When a Zn atom (neighbours O at 1.87, 1.95 and 2.00 Å; nearest metal In at 3.02 Å; 2.02 Å from the defect) at an O vacancy (charge +1; the missing O was bonded to 2 In, 1 Ga and 1 Zn; nearest metals Ga at 1.7 Å, Zn at 2.0 Å, In at 2.5 Å, In at 2.9 Å and Ga at 3.2 Å) in underdense amorphous InGaZnO4 of density 5.53 g/cm³ is calculated with LAK on r²SCAN geometries (remark: a learned potential made the glass; this form is never the stable one in HSE06), the net s spin on the atom (in its PAW sphere) is 0.016 electrons, the net p spin on the atom (in its PAW sphere) is 0.024 electrons and the net d spin on the atom (in its PAW sphere) is 0.014 electrons.